First-principles data

crystal & theory & remark & thermochemical onset at 0 K [eV] \\
\hline
gas-phase ion-pair formation e⁻ + BMe(OMe) → BMe⁺ + OCH3⁻ + e⁻ & ωB97M-V//ωB97X-D3(BJ) & not checked against measurements & 11.87 \\